Computed values

r2SCAN+rVV10 run on MnIn2Se2S2 (space group C2), absolute temperature 600 K finished: κ_lat = 2.2 W/(m K), isotopically pure lattice thermal conductivity = 2.2 W/(m K), lattice thermal conductivity κL for 100 nm grains = 1.5 W/(m K), lattice heat diffusivity = 1.4 mm²/s, volumetric heat capacity at constant volume = 1.56 MJ/(m³ K), specific-heat-weighted anharmonic phonon linewidth in percent of frequency = 3.4
r2SCAN+rVV10 run on HoSI (space group Pmmn), absolute temperature 300 K finished: κ_lat = 2.4 W/(m K), isotopically pure lattice thermal conductivity = 2.5 W/(m K), lattice thermal conductivity κL for 100 nm grains = 1.9 W/(m K), lattice heat diffusivity = 2.1 mm²/s, volumetric heat capacity at constant volume = 1.18 MJ/(m³ K), specific-heat-weighted anharmonic phonon linewidth in percent of frequency = 1.8
DFT-r2SCAN run on MgF2 (magnesium difluoride) (space group Pa-3), absolute temperature 300 K finished: κ_lat = 9.8 W/(m K), isotopically pure lattice thermal conductivity = 9.9 W/(m K), lattice thermal conductivity κL for 100 nm grains = 8.2 W/(m K), lattice heat diffusivity = 2.9 mm²/s, volumetric heat capacity at constant volume = 3.36 MJ/(m³ K), specific-heat-weighted anharmonic phonon linewidth in percent of frequency = 1.7; vs measured: MgF2 (P42/mnm): thermal conductivity = 14.6 W/(m K) (Kodak Irtran 1)
r2SCAN+U run on Rb2KNi2F7 (space group I4/mmm), absolute temperature 300 K finished: lattice thermal conductivity along the a axis = 3.1 W/(m K), κL along b = 3.1 W/(m K), c-axis lattice thermal conductivity = 1.5 W/(m K)
DFT-r2SCAN run on PbLa3VO8 (space group Cmcm), absolute temperature 300 K finished: lattice thermal conductivity along the a axis = 3.1 W/(m K), κL along b = 1.2 W/(m K), c-axis lattice thermal conductivity = 2.5 W/(m K)
r2SCAN+rVV10 run on 2H-moly disulfide (space group P63/mmc), absolute temperature 300 K finished: κ_lat = 68 W/(m K), isotopically pure lattice thermal conductivity = 82 W/(m K), lattice thermal conductivity κL for 100 nm grains = 27 W/(m K), lattice heat diffusivity = 36 mm²/s, volumetric heat capacity at constant volume = 1.92 MJ/(m³ K), specific-heat-weighted anharmonic phonon linewidth in percent of frequency = 0.19; vs measured: thermal conductivity = 52 W/(m K) (298 K, few-layer)
r2SCAN+U run on Ba3Co2RuO9 (space group Cm), absolute temperature 600 K finished: κ_lat = 2.3 W/(m K), isotopically pure lattice thermal conductivity = 2.3 W/(m K), lattice thermal conductivity κL for 100 nm grains = 2.0 W/(m K), lattice heat diffusivity = 0.78 mm²/s, volumetric heat capacity at constant volume = 2.94 MJ/(m³ K), specific-heat-weighted anharmonic phonon linewidth in percent of frequency = 4.4
r2SCAN+rVV10 run on NiGa2Te4 (space group P1), at 300 K finished: κ_lat = 2.6 W/(m K), isotopically pure lattice thermal conductivity = 2.7 W/(m K), lattice thermal conductivity κL for 100 nm grains = 1.8 W/(m K), lattice heat diffusivity = 1.9 mm²/s, volumetric heat capacity at constant volume = 1.39 MJ/(m³ K), specific-heat-weighted anharmonic phonon linewidth in percent of frequency = 1.2
DFT-r2SCAN run on MgGaF5 (space group P212121), absolute temperature 300 K finished: lattice thermal conductivity along the a axis = 4.6 W/(m K), κL along b = 4.7 W/(m K), c-axis lattice thermal conductivity = 2.6 W/(m K)
r2SCAN+U run on La2ZnNiO6 (space group R-3), absolute temperature 300 K finished: lattice thermal conductivity along the a axis = 2.2 W/(m K), κL along b = 2.2 W/(m K), c-axis lattice thermal conductivity = 2.7 W/(m K)
r2SCAN+rVV10 run on Ba3CeZrS6 (space group R-3c), at 300 K finished: κ_lat = 2.0 W/(m K), isotopically pure lattice thermal conductivity = 2.0 W/(m K), lattice thermal conductivity κL for 100 nm grains = 1.4 W/(m K), lattice heat diffusivity = 1.4 mm²/s, volumetric heat capacity at constant volume = 1.44 MJ/(m³ K), specific-heat-weighted anharmonic phonon linewidth in percent of frequency = 1.9
DFT-r2SCAN run on InGaN2 (space group Pmc21), absolute temperature 300 K finished: lattice thermal conductivity along the a axis = 87 W/(m K), κL along b = 63 W/(m K), c-axis lattice thermal conductivity = 70 W/(m K)
DFT-r2SCAN run on Sr2AuF6 (space group Cmce), absolute temperature 300 K finished: lattice thermal conductivity along the a axis = 2.8 W/(m K), κL along b = 3.3 W/(m K), c-axis lattice thermal conductivity = 3.3 W/(m K)
r2SCAN+U run on Sr9Ni7O21 (space group R-3c), absolute temperature 300 K finished: lattice thermal conductivity along the a axis = 1.4 W/(m K), κL along b = 1.4 W/(m K), c-axis lattice thermal conductivity = 1.6 W/(m K)
DFT-r2SCAN run on Ba6Mg11F34 (space group P-1), absolute temperature 600 K finished: lattice thermal conductivity along the a axis = 1.3 W/(m K), κL along b = 1.4 W/(m K), c-axis lattice thermal conductivity = 1.4 W/(m K)
DFT-r2SCAN run on InSbO4 (indium antimonate) (space group Cmmm), absolute temperature 600 K finished: κ_lat = 15 W/(m K), isotopically pure lattice thermal conductivity = 15 W/(m K), lattice thermal conductivity κL for 100 nm grains = 10 W/(m K), lattice heat diffusivity = 4.7 mm²/s, volumetric heat capacity at constant volume = 3.09 MJ/(m³ K), specific-heat-weighted anharmonic phonon linewidth in percent of frequency = 2.3